Simulation summary

Cleavage through a sheet of Cd on Al sites in the (111) plane of cubic Al [Fm-3m] (3.63 Cd atoms/nm² (1 per 4 primitive surface cells), charge-neutral supercell, cleaved between atomic layers 2.30 Å apart) was studied in r2SCAN (remark: not checked against measurements), where its change in the rigid work of separation per Cd atom (from the pure crystal's) equals -0.52 eV, its peak traction (in rigid separation) equals 11.1 GPa and its relative change in the peak traction (from the pure crystal's) equals -18.1 %.
Within RPBE on rescaled PBEsol geometries, cleavage through a sheet of Cd on Co sites in the (0001) plane of Co [P63/mmc] (4.78 Cd per nm² or 1 per 4 primitive cells of the plane, neutral cell, cut between atomic planes 1.98 Å apart) (remark: not checked against measurements) is found to have a change in the rigid work of separation per Cd atom (from the pure crystal's) of -1.07 eV, a peak traction (in rigid separation, estimated at PBEsol's peak opening) of 23.7 GPa and a relative change in the peak traction (from the pure crystal's, estimated at PBEsol's peak opening) of -18.1 %.